Formula  Symmetry  System  Functional  Remark  Result
beta-Si3N4  P63/m  Hf on Si's site next to P on Si's site, in its lowest form at each charge  DFT (r2SCAN)  not checked against measurements  relaxation volume (charge state -1, electron reservoir at the VBM) 12.9 Å3; trace of the relaxation volume tensor for q = -1, E$_F$ at the CBM 10.6 Å3; strain derivative of the defect formation energy, dE_f/dε, for biaxial tension in the (001) plane, q = -1, E$_F$ at the VBM -364 meV/%; minimum ∂E$_{form}$/∂ε over orientations, uniaxial tension along [100] with lateral relaxation, charge state -1, Fermi level at E$_v$ -360 meV/%; upper limit over orientations of the formation energy vs. tensile strain slope, uniaxial stress along [100], charge -1, Fermi energy at the valence band edge 24 meV/%
ordered Hf$_{0.5}$Zr$_{0.5}$O$_2$  Pc  W substituting for Hf adjacent to La substituting for Zr, ordered alloy, ground-state structure in each charge state  DFT (r2SCAN)  not checked against measurements  Ω$_{rel}$ at q = 0 9.6 Å3
ZnTe  F-43m  P on Te's site next to a vacancy of Te, in its lowest form at each charge  hybrid DFT (HSE06)  not checked against measurements  relaxation volume (charge state +1, electron reservoir at the VBM) 6.4 Å3; trace of the relaxation volume tensor for q = +1, E$_F$ at the CBM 23.9 Å3; minimum dE_f/dε over defect orientations for biaxial tensile strain in the (001) plane, q = +1, E$_F$ at the VBM -26 meV/%; max. slope of formation energy vs. (001) biaxial tensile strain across orientational variants of the defect, q = +1, E$_F$ = VBM -13 meV/%; minimum ∂E$_{form}$/∂ε over orientations, uniaxial tension along [110] with lateral relaxation, charge state +1, Fermi level at E$_v$ -19 meV/%; upper limit over orientations of the formation energy vs. tensile strain slope, uniaxial stress along [110], charge +1, Fermi energy at the valence band edge -7 meV/%
cubic Y2O3  Ia-3  interstitial Al, in the lowest form on its migration path  DFT (PBEsol)  a rival form or path lies close; not checked against measurements  relaxation volume (charge state +1, electron reservoir at the VBM) 9.3 Å3; trace of the relaxation volume tensor for q = +1, E$_F$ at the CBM 13.4 Å3
baddeleyite-type HfO$_2$  -  H interstitial adjacent to S substituting for O, charge-state-specific ground-state geometry  hybrid DFT (HSE06)  not checked against measurements  relaxation volume (charge state +1, electron reservoir at the VBM) 5.1 Å3; trace of the relaxation volume tensor for q = +1, E$_F$ at the CBM 5.2 Å3; strain derivative of the defect formation energy, dE_f/dε, for biaxial tension in the (001) plane, q = +1, E$_F$ at the VBM -291 meV/%; linear coefficient of E$_f$(ε) for uniaxial stress in the [100] direction, ε > 0 in tension, charge state +1, ε$_F$ at the VBM 1 meV/%
4H-SiC  P6$_3$mc  O interstitial adjacent to Ti substituting for Si, charge-state-specific ground-state geometry  DFT (r2SCAN)  not checked against measurements  relaxation volume (charge state +1, electron reservoir at the VBM) 14.5 Å3; trace of the relaxation volume tensor for q = +1, E$_F$ at the CBM 14.8 Å3; strain derivative of the defect formation energy, dE_f/dε, for biaxial tension in the (001) plane, q = +1, E$_F$ at the VBM -570 meV/%; minimum ∂E$_{form}$/∂ε over orientations, uniaxial tension along [100] with lateral relaxation, charge state +1, Fermi level at E$_v$ -281 meV/%; upper limit over orientations of the formation energy vs. tensile strain slope, uniaxial stress along [100], charge +1, Fermi energy at the valence band edge -123 meV/%
bixbyite In2O3  Ia-3  Mg on In's site next to Sn on In's site, in its lowest form at each charge  hybrid DFT (HSE06)  not checked against measurements  relaxation volume (charge state +1, electron reservoir at the VBM) -5.8 Å3; trace of the relaxation volume tensor for q = +1, E$_F$ at the CBM 0.1 Å3
AlAs  -  Zn substituting for Al, charge-state-specific ground-state geometry  DD-r2SCAN  not checked against measurements  Ω$_{rel}$ at q = 0 0.3 Å3; strain derivative of the formation energy in charge state 0 under tensile biaxial strain in the (001) plane -1 meV/%; dE_f/dε for uniaxial stress ∥ [110] (ε > 0 in tension, q = 0, min. over orientations) -23 meV/%; strain derivative of the defect formation energy for uniaxial stress along [110] (tensile strain positive), charge state 0, maximum over defect orientations 21 meV/%
rhombohedral AlLaO$_3$  -  missing O atom adjacent to F substituting for O, in the lowest-energy configuration along its migration path  hybrid DFT (HSE06)  rough, as the host's stress is far from linear; a rival form or path lies close; the pair may not be bound; not checked against measurements  relaxation volume (charge state +1, electron reservoir at the VBM) -0.1 Å3; trace of the relaxation volume tensor for q = +1, E$_F$ at the CBM -1.6 Å3
cubic Sc$_2$O$_3$  Ia$\bar{3}$  Mn interstitial, in the lowest-energy configuration along its migration path  DFT (r2SCAN)  a rival form or path lies close; not checked against measurements  relaxation volume (charge state +3, electron reservoir at the VBM) 9.9 Å3; trace of the relaxation volume tensor for q = +3, E$_F$ at the CBM 13.9 Å3
AlN  -  Zr substituting for Al adjacent to S substituting for N, charge-state-specific ground-state geometry  hybrid DFT (HSE06)  not checked against measurements  relaxation volume (charge state -1, electron reservoir at the VBM) 22.8 Å3; trace of the relaxation volume tensor for q = -1, E$_F$ at the CBM 15.8 Å3; strain derivative of the defect formation energy, dE_f/dε, for biaxial tension in the (001) plane, q = -1, E$_F$ at the VBM -512 meV/%; minimum ∂E$_{form}$/∂ε over orientations, uniaxial tension along [100] with lateral relaxation, charge state -1, Fermi level at E$_v$ -200 meV/%; upper limit over orientations of the formation energy vs. tensile strain slope, uniaxial stress along [100], charge -1, Fermi energy at the valence band edge -173 meV/%
low quartz (SiO$_2$)  -  Na interstitial adjacent to B substituting for Si, charge-state-specific ground-state geometry  DD-r2SCAN  not checked against measurements  Ω$_{rel}$ at q = 0 -2.1 Å3; strain derivative of the formation energy in charge state 0 under tensile biaxial strain in the (001) plane -23 meV/%; dE_f/dε for uniaxial stress ∥ [100] (ε > 0 in tension, q = 0, min. over orientations) -35 meV/%; strain derivative of the defect formation energy for uniaxial stress along [100] (tensile strain positive), charge state 0, maximum over defect orientations 35 meV/%
cassiterite (SnO$_2$)  -  vanadium substituting for Sn, charge-state-specific ground-state geometry  DD-r2SCAN  not checked against measurements  relaxation volume (charge state +1, electron reservoir at the VBM) -8.1 Å3; trace of the relaxation volume tensor for q = +1, E$_F$ at the CBM 0.5 Å3; strain derivative of the defect formation energy, dE_f/dε, for biaxial tension in the (001) plane, q = +1, E$_F$ at the VBM 107 meV/%; linear coefficient of E$_f$(ε) for uniaxial stress in the [100] direction, ε > 0 in tension, charge state +1, ε$_F$ at the VBM 21 meV/%
hexagonal TaN  P$\bar{6}$m2  Cl bound to the N vacancy, Cl with 6 Ta and 8 N neighbors  DFT (r2SCAN)  rough, from a coarse k-mesh  trace of the relaxation volume tensor 8.8 Å3
zircon-type HfSiO$_4$  -  Si antisite on the Hf site adjacent to Al substituting for Si, charge-state-specific ground-state geometry  DD-r2SCAN  not checked against measurements  relaxation volume (charge state -1, electron reservoir at the VBM) -3.2 Å3; trace of the relaxation volume tensor for q = -1, E$_F$ at the CBM -7.1 Å3; strain derivative of the defect formation energy, dE_f/dε, for biaxial tension in the (001) plane, q = -1, E$_F$ at the VBM 315 meV/%; minimum ∂E$_{form}$/∂ε over orientations, uniaxial tension along [100] with lateral relaxation, charge state -1, Fermi level at E$_v$ 109 meV/%; upper limit over orientations of the formation energy vs. tensile strain slope, uniaxial stress along [100], charge -1, Fermi energy at the valence band edge 189 meV/%
monoclinic ZrO2  P21/c  Al on Zr's site next to Sr on Zr's site, in its lowest form at each charge  DFT (r2SCAN)  not checked against measurements  relaxation volume (charge state -3, electron reservoir at the VBM) 12.1 Å3; trace of the relaxation volume tensor for q = -3, E$_F$ at the CBM 11.7 Å3; strain derivative of the defect formation energy, dE_f/dε, for biaxial tension in the (001) plane, q = -3, E$_F$ at the VBM -164 meV/%; linear coefficient of E$_f$(ε) for uniaxial stress in the [100] direction, ε > 0 in tension, charge state -3, ε$_F$ at the VBM -180 meV/%
Co  Fm-3m  Y on Co's site  RPBE  this method missed its lab check  trace of the relaxation volume tensor 14.8 Å3; biaxial strain coefficient of the formation energy, (111) plane, tensile strain positive -254 meV/%; ∂E$_{form}$/∂ε for [100] uniaxial loading with free lateral relaxation, tensile strain positive -47 meV/%
anatase TiO$_2$  I4$_1$/amd  Pd interstitial, in the lowest-energy configuration along its migration path  DFT (r2SCAN)  not checked against measurements  relaxation volume (charge state +2, electron reservoir at the VBM) 10.0 Å3; trace of the relaxation volume tensor for q = +2, E$_F$ at the CBM 8.9 Å3
cubic BAs  F$\bar{4}$3m  As antisite on the B site adjacent to an As antisite on the B site, charge-state-specific ground-state geometry  hybrid DFT (HSE06)  not checked against measurements  relaxation volume (charge state +1, electron reservoir at the VBM) 33.5 Å3; trace of the relaxation volume tensor for q = +1, E$_F$ at the CBM 32.4 Å3; minimum dE_f/dε over defect orientations for biaxial tensile strain in the (001) plane, q = +1, E$_F$ at the VBM -520 meV/%; max. slope of formation energy vs. (001) biaxial tensile strain across orientational variants of the defect, q = +1, E$_F$ = VBM -351 meV/%; minimum ∂E$_{form}$/∂ε over orientations, uniaxial tension along [110] with lateral relaxation, charge state +1, Fermi level at E$_v$ -255 meV/%; upper limit over orientations of the formation energy vs. tensile strain slope, uniaxial stress along [110], charge +1, Fermi energy at the valence band edge -114 meV/%
ZnSe  -  zinc divacancy, charge-state-specific ground-state geometry  DD-r2SCAN  the pair may not be bound; not checked against measurements  relaxation volume (charge state -4, electron reservoir at the VBM) -15.8 Å3; trace of the relaxation volume tensor for q = -4, E$_F$ at the CBM -60.6 Å3; minimum dE_f/dε over defect orientations for biaxial tensile strain in the (001) plane, q = -4, E$_F$ at the VBM 50 meV/%; max. slope of formation energy vs. (001) biaxial tensile strain across orientational variants of the defect, q = -4, E$_F$ = VBM 63 meV/%; minimum ∂E$_{form}$/∂ε over orientations, uniaxial tension along [110] with lateral relaxation, charge state -4, Fermi level at E$_v$ 25 meV/%; upper limit over orientations of the formation energy vs. tensile strain slope, uniaxial stress along [110], charge -4, Fermi energy at the valence band edge 36 meV/%
tetragonal CaAl$_4$  I4/mmm  missing Al atom adjacent to an O interstitial, Al vacancy on the 4d site  DFT (r2SCAN)  -  ΔV$_{rel}$, 180-site supercell -15.3 Å3; nearest defect atom–Al distance 1.80 Å; separation between the O defect and the vacancy center 1.74 Å
Pt2Si  I4/mmm  rearranged defect that began as C on Pt's site  DFT (r2SCAN)  a host atom left its site as it relaxed  ΔV$_{rel}$, 216-site supercell -6.0 Å3; nearest defect atom–Si distance 1.90 Å; Δr(C) from the original site center 0.78 Å; Bader charge on the C point-defect atom -1.93 e
A-type La$_2$O$_3$  -  Ge substituting for La adjacent to F substituting for O, charge-state-specific ground-state geometry  DD-r2SCAN  not checked against measurements  Ω$_{rel}$ at q = 0 4.0 Å3; strain derivative of the formation energy in charge state 0 under tensile biaxial strain in the (001) plane 36 meV/%; dE_f/dε for uniaxial stress ∥ [100] (ε > 0 in tension, q = 0, min. over orientations) -3 meV/%; strain derivative of the defect formation energy for uniaxial stress along [100] (tensile strain positive), charge state 0, maximum over defect orientations 16 meV/%
GaAs  -  S substituting for As adjacent to a Ga antisite on the As site, charge-state-specific ground-state geometry  hybrid DFT (HSE06)  -  Ω$_{rel}$ at q = 0 2.2 Å3; minimum dE_f/dε over defect orientations for biaxial tensile strain in the (001) plane, charge state 0 -24 meV/%; largest (most positive or least negative) strain derivative of the formation energy among defect orientations, (001) biaxial tension, q = 0 -3 meV/%; dE_f/dε for uniaxial stress ∥ [110] (ε > 0 in tension, q = 0, min. over orientations) -30 meV/%; strain derivative of the defect formation energy for uniaxial stress along [110] (tensile strain positive), charge state 0, maximum over defect orientations 18 meV/%
corundum (Al$_2$O$_3$)  -  Y substituting for Al adjacent to Ge substituting for Al, charge-state-specific ground-state geometry  DFT (r2SCAN)  not checked against measurements  relaxation volume (charge state +1, electron reservoir at the VBM) 14.2 Å3; trace of the relaxation volume tensor for q = +1, E$_F$ at the CBM 22.2 Å3; strain derivative of the defect formation energy, dE_f/dε, for biaxial tension in the (001) plane, q = +1, E$_F$ at the VBM -397 meV/%; linear coefficient of E$_f$(ε) for uniaxial stress in the [100] direction, ε > 0 in tension, charge state +1, ε$_F$ at the VBM -140 meV/%
GaSb  -  H interstitial adjacent to a Ga antisite on the Sb site, charge-state-specific ground-state geometry  DD-r2SCAN  not checked against measurements  relaxation volume (charge state -1, electron reservoir at the VBM) 1.5 Å3; trace of the relaxation volume tensor for q = -1, E$_F$ at the CBM -21.7 Å3; strain derivative of the defect formation energy, dE_f/dε, for biaxial tension in the (001) plane, q = -1, E$_F$ at the VBM -6 meV/%; minimum ∂E$_{form}$/∂ε over orientations, uniaxial tension along [110] with lateral relaxation, charge state -1, Fermi level at E$_v$ -9 meV/%; upper limit over orientations of the formation energy vs. tensile strain slope, uniaxial stress along [110], charge -1, Fermi energy at the valence band edge 3 meV/%
β-Ga$_2$O$_3$  -  vanadium substituting for Ga, charge-state-specific ground-state geometry  DD-r2SCAN  not checked against measurements  relaxation volume (charge state +1, electron reservoir at the VBM) -0.6 Å3; trace of the relaxation volume tensor for q = +1, E$_F$ at the CBM 6.5 Å3
hexagonal AlV$_2$C  P6$_3$/mmc  migration of the Cl interstitial, highest saddle for in-plane diffusion in (001), Cl coordinated by 3 V, 3 Al and 1 C  DFT (r2SCAN)  rough, from a coarse k-mesh  trace of the relaxation volume tensor 16.8 Å3
orthorhombic TiSi$_2$  Cmcm  missing Ti atom adjacent to a C interstitial, in a hole beside the vacant site  DFT (r2SCAN)  -  ΔV$_{rel}$, 216-site supercell 5.0 Å3; nearest defect atom–Si distance 1.88 Å; separation between the C defect and the vacancy center 2.83 Å; Bader charge on the C point-defect atom -2.60 e
zinc-blende ZnS  F$\bar{4}$3m  Cl substituting for S adjacent to Ag substituting for Zn, charge-state-specific ground-state geometry  DFT (r2SCAN)  not checked against measurements  relaxation volume (charge state +1, electron reservoir at the VBM) 13.6 Å3; trace of the relaxation volume tensor for q = +1, E$_F$ at the CBM 23.0 Å3; minimum dE_f/dε over defect orientations for biaxial tensile strain in the (001) plane, q = +1, E$_F$ at the VBM -85 meV/%; max. slope of formation energy vs. (001) biaxial tensile strain across orientational variants of the defect, q = +1, E$_F$ = VBM -38 meV/%; minimum ∂E$_{form}$/∂ε over orientations, uniaxial tension along [110] with lateral relaxation, charge state +1, Fermi level at E$_v$ -59 meV/%; upper limit over orientations of the formation energy vs. tensile strain slope, uniaxial stress along [110], charge +1, Fermi energy at the valence band edge -7 meV/%
GaN  -  missing N atom adjacent to Zn substituting for Ga, charge-state-specific ground-state geometry  DFT (r2SCAN)  not checked against measurements  relaxation volume (charge state +2, electron reservoir at the VBM) 10.8 Å3; trace of the relaxation volume tensor for q = +2, E$_F$ at the CBM 22.2 Å3; strain derivative of the defect formation energy, dE_f/dε, for biaxial tension in the (001) plane, q = +2, E$_F$ at the VBM -263 meV/%; minimum ∂E$_{form}$/∂ε over orientations, uniaxial tension along [100] with lateral relaxation, charge state +2, Fermi level at E$_v$ -100 meV/%; upper limit over orientations of the formation energy vs. tensile strain slope, uniaxial stress along [100], charge +2, Fermi energy at the valence band edge -83 meV/%
cubic Pt  Fm$\bar{3}$m  migration of the I interstitial, kick-out path with I replacing Pt, rate-limiting saddle point for 3D migration, I 6-fold coordinated by Pt, host Pt shifted off the ideal lattice positions  DFT (r2SCAN)  run without spin, though r2SCAN would give the crystal moments; rough, from a coarse k-mesh  trace of the relaxation volume tensor 40.6 Å3